First-principles data

DFT-PBEsol run on MgPt₂Ga intermetallic (I4/mmm) finished: lowest optical phonon at the zone centre (negative if imaginary) = 65.81 cm⁻¹, resistivity from phonons at 300 K (in the basal plane) = 8.069 μΩ cm, resistivity from phonons at 300 K (along c) = 3.227 μΩ cm, electron-phonon coupling constant λ = 0.225, electrons' mean free path at 300 K = 26.69 nm
hybrid DFT (HSE06) run on Ga₆N₃PAs₂ (P31m) finished: lowest optical phonon at the zone centre (negative if imaginary) = 82.83 cm⁻¹
DFT-PBEsol run on In₂Al₂As₃Sb (R3m) finished: lowest optical phonon at the zone centre (negative if imaginary) = 28.88 cm⁻¹
hybrid DFT (HSE06) run on ZnPd₂Cu intermetallic (Fm-3m), +1.6% biaxial strain in the (110) plane, other dimensions held finished: lowest optical phonon at the zone centre (negative if imaginary) = 139.9 cm⁻¹
DFT (r2SCAN) run on Sn₄CdTe₅ (tin cadmium telluride) (I4), on the lattice of Sn4GeTe5 finished: lowest optical phonon at the zone centre (negative if imaginary) = -40.10 cm⁻¹
MACE-MPA-0 (machine-learned potential) run on RbKAuAs (rubidium potassium gold arsenide) (Ama2) finished: lowest optical phonon at the zone centre (negative if imaginary) = 35.50 cm⁻¹
DFT-PBEsol run on Hf₂NbV₅S₁₂ (hafnium niobium vanadium sulfide) (P1), +3.6% biaxial strain in the (001) plane, other dimensions held finished: lowest optical phonon at the zone centre (negative if imaginary) = 60.39 cm⁻¹
DFT-PBEsol run on Ta₈Pd intermetallic (I4/mmm), at 3 GPa finished: lowest optical phonon at the zone centre (negative if imaginary) = 92.35 cm⁻¹
DFT-PBEsol run on K2H2Se (C2/c), on the lattice of K2H2Te finished: lowest optical phonon at the zone centre (negative if imaginary) = -132.5 cm⁻¹
DFT-PBEsol run on AgCuC₂ (silver copper carbide) (C2/m), on the lattice of AgCuO2 finished: lowest optical phonon at the zone centre (negative if imaginary) = -310.3 cm⁻¹
DFT-PBEsol run on GaSbNAs (Pmn21) finished: lowest optical phonon at the zone centre (negative if imaginary) = -140.4 cm⁻¹
DFT (r2SCAN) run on Sc₃N₂ (scandium nitride) (P-3m1), +1% biaxial strain in the (0001) plane finished: lowest optical phonon at the zone centre (negative if imaginary) = 150.0 cm⁻¹
DFT-PBEsol run on Cs₂Ba₂BiSb (cesium barium bismuth antimonide) (P-4m2) finished: lowest optical phonon at the zone centre (negative if imaginary) = 18.32 cm⁻¹
PET-MAD-S 1.6 (machine-learned potential) run on RaBi2O6 (P-31m) finished: lowest optical phonon at the zone centre (negative if imaginary) = 83.43 cm⁻¹
DFT-PBEsol run on SrGaH₅ (strontium gallium hydride) (P2₁), on the lattice of BaGaH5 finished: lowest optical phonon at the zone centre (negative if imaginary) = 45.25 cm⁻¹, mean electronic relative permittivity = 4.168, long-wavelength refractive index (mean over directions) = 2.041
DFT (r2SCAN) run on SiGe (P2₁), -1% uniaxial strain along [100] finished: lowest optical phonon at the zone centre (negative if imaginary) = 74.91 cm⁻¹, mean electronic relative permittivity = 21.39, long-wavelength refractive index (mean over directions) = 4.625
PET-MAD-S 1.6 (machine-learned potential) run on Bi₂PS (R-3m), on the lattice of Bi2AsS (remark: doubtful: it relaxed to a cell whose proportions differ from the given one's by over 8%) finished: lowest optical phonon at the zone centre (negative if imaginary) = 44.73 cm⁻¹
hybrid DFT (HSE06) run on Ti2B (R-3m) finished: lowest optical phonon at the zone centre (negative if imaginary) = 271.7 cm⁻¹
hybrid DFT (HSE06) run on L10 NiFe, -1.5% uniaxial strain along [100] finished: lowest optical phonon at the zone centre (negative if imaginary) = 218.2 cm⁻¹
DFT (r2SCAN) run on W2MoPt (P4/mmm) finished: lowest optical phonon at the zone centre (negative if imaginary) = 125.2 cm⁻¹, resistivity from phonons at 300 K (in the basal plane) = 15.00 μΩ cm, resistivity from phonons at 300 K (along c) = 15.98 μΩ cm, electron-phonon coupling constant λ = 0.726, electrons' mean free path at 300 K = 4.575 nm
DFT-PBEsol run on Al3N2P (I-4m2) finished: lowest optical phonon at the zone centre (negative if imaginary) = 172.4 cm⁻¹
DFT-PBEsol run on Ti₂Mo₂C₃ (titanium molybdenum carbide) (C2/m), +2.25% biaxial strain in the (001) plane finished: lowest optical phonon at the zone centre (negative if imaginary) = 178.4 cm⁻¹
DFT (LDA) run on BaAs₂Bi (C2/m) finished: lowest optical phonon at the zone centre (negative if imaginary) = 26.35 cm⁻¹
hybrid DFT (HSE06) run on LaScCu₂Ga₂ intermetallic (P-3m1), at 3 GPa finished: lowest optical phonon at the zone centre (negative if imaginary) = 77.26 cm⁻¹
DFT-PBEsol run on In4GaP4As (I-4m2) finished: lowest optical phonon at the zone centre (negative if imaginary) = 45.79 cm⁻¹
r²SCAN+D3(BJ) run on N₂S₃O (Cc), at 2 GPa finished: lowest optical phonon at the zone centre (negative if imaginary) = 73.67 cm⁻¹
DFT-PBEsol run on Hf2SnSiO8 (Cmm2) finished: lowest optical phonon at the zone centre (negative if imaginary) = 73.37 cm⁻¹, mean electronic relative permittivity = 4.502, long-wavelength refractive index (mean over directions) = 2.122
DFT-PBEsol run on cadmium gallate (CdGa₂O₄) (Fd-3m), on the lattice of CdIn2O4 finished: lowest optical phonon at the zone centre (negative if imaginary) = 83.94 cm⁻¹, birefringence (extraordinary less ordinary index) = 0.000
r²SCAN+D4 run on B2 potassium hydride, +2.4% biaxial strain in the (001) plane finished: lowest optical phonon at the zone centre (negative if imaginary) = 399.9 cm⁻¹, mean electronic relative permittivity = 2.870, long-wavelength refractive index (mean over directions) = 1.694, birefringence (extraordinary less ordinary index) = -0.007 [observed: unstrained KH (Fm-3m): refractive index = 1.453 (at 589 nm, 298 K)]
DFT-PBEsol run on γ-Ge3N4 (Fd-3m), -1% uniaxial strain along [001] finished: lowest optical phonon at the zone centre (negative if imaginary) = 145.0 cm⁻¹
DFT (r2SCAN) run on Ba₄GeP (P4/mmm), +3.6% shear strain between [110] and [001] finished: lowest optical phonon at the zone centre (negative if imaginary) = 33.12 cm⁻¹
PET-OMat-S (machine-learned potential) run on FeRh₄Ge₃ (iron rhodium germanide) (P4/mmm) finished: lowest optical phonon at the zone centre (negative if imaginary) = 29.88 cm⁻¹